ZnMnO2 (space group I-42d) by r2SCAN+U → C11 159 GPa, C12 125 GPa, C13 122 GPa, C33 148 GPa, C44 51.3 GPa, C66 49.0 GPa
AgMnIn2Se4 (space group Fmm2) by r2SCAN+rVV10 → C11 57.5 GPa, C12 37.9 GPa, C13 30.8 GPa, C22 103 GPa, C23 54.1 GPa, C33 41.0 GPa
Ca2PdCuAl4 (space group Amm2) by r²SCAN → C11 124 GPa, C12 57.1 GPa, C13 22.7 GPa, C22 146 GPa, C23 39.1 GPa, C33 75.7 GPa
C7H5O2I (space group P2_1) by r2SCAN+rVV10 → C44 9.0 GPa, C55 2.4 GPa, C66 8.1 GPa, C15 0.3 GPa, C25 1.6 GPa, C35 1.5 GPa
La2AlGe2 (space group C2/c) by r²SCAN → C11 111 GPa, C12 38.9 GPa, C13 40.4 GPa, C22 148 GPa, C23 40.7 GPa, C33 141 GPa
KMn(CN)3 (space group P2_1/c) by r²SCAN → C46 3.3 GPa
Rb3BaBi(P2O7)2 (space group P2_1) by r²SCAN → C11 53.3 GPa, C12 25.1 GPa, C13 22.1 GPa, C22 74.1 GPa, C23 26.3 GPa, C33 52.6 GPa
La3Ru2In3 (space group C2/m) by r²SCAN → C11 95.6 GPa, C12 61.1 GPa, C13 30.5 GPa, C22 118 GPa, C23 41.9 GPa, C33 132 GPa